DFT results

FeRh2Cu [Fm-3m], (311) surface by r2SCAN -> surface energy per unit area 2.38 J m-2
monoclinic Al2CuLiS4 [Pc] by r²SCAN, averaged at 300 K, over all directions -> average hole effective mass 5.68 m_0
trigonal Mo2CCl2 [P-3m1] by r²SCAN+rVV10 -> formation energy from the elements -0.64 eV per atom
monoclinic HfRbAsSe [P2_1/m], elements: metals by r2SCAN -> minimum site-exchange energy of two unlike atoms 4.70 eV